Simulation summary

compound & space group & system & theory & remark & result \\
\hline
AlOs & No. 221 & (211) surface plane & DFT (r2SCAN) & - & E$_{surf}$ 2.71 J/m^2 \\
RuTeSe & No. 198 & - & strained cells' levels (r²SCAN, without spin-orbit coupling) & - & hole deformation potential Ξ$_{h}$ 0.5 eV \\
W$_{2}$Ta$_{3}$ & No. 139 & - & r²SCAN+rVV10 & - & formation enthalpy -0.09 eV/atom \\
InZnPSe & No. 160 & temperature: 300, mass of: Se, mass: 32.1 & Boltzmann equation in r²SCAN, with Se's mass set to 32.1 & - & r2SCAN Boltzmann-transport lattice thermal conductivity κ$_{lat}$ at 300 K, averaged over x, y and z, with the mass of one element artificially changed 23.78 W m-1 K-1; phonon thermal conductivity κ$_{ph}$ in the highest-κ direction at 300 K, from the Boltzmann equation with r2SCAN and a modified mass for one element 24.14 W m-1 K-1; r2SCAN BTE phonon thermal conductivity κ$_{ph}$ in the direction of poorest heat conduction at 300 K, with one element assigned a different mass 23.60 W m-1 K-1; r2SCAN-BTE phonon thermal conductivity anisotropy factor (highest/lowest direction) at 300 K after changing the atomic mass of one element 1.02; r2SCAN BTE isotope-pure κ$_{ph}$ at T = 300 K, averaged over directions, with one element assigned a different mass 24.40 W m-1 K-1; average phonon linewidth-to-frequency ratio at 300 K from the r2SCAN Boltzmann transport equation with the mass of one element modified 1.57 % \\
AlAg$_{2}$BSe$_{4}$ & No. 82 & - & hybrid DFT (HSE06) & - & theoretical minimum direct band gap 2.45 eV \\
Sn$_{4}$Mn$_{6}$ScGe$_{2}$ & No. 191 & (10$\bar{1}$0) surface plane & DFT (r2SCAN) & - & E$_{surf}$ 0.98 J/m^2 \\
CoNbB$_{2}$ & No. 62 & - & r²SCAN, for the best-conducting or the mean polarisation & above a zero of ε1 at 0.54 eV that is too damped to count & energy of the first plasmon for the polarisation of highest conductivity or averaged over polarisations 23.08 eV \\
GaPdNb$_{6}$ & No. 200 & - & r²SCAN, from the Fermi surface & - & ⟨ω$_{p}$⟩ 3.47 eV \\